| compound | case | theory | shortest bond from adsorbate Ti to surface Ni [Å] |
|---|---|---|---|
| TiF4 adsorbed on bare NiAl(110) | coverage 1.08 per nm², intact | rev-vdW-DF2 | 2.26 |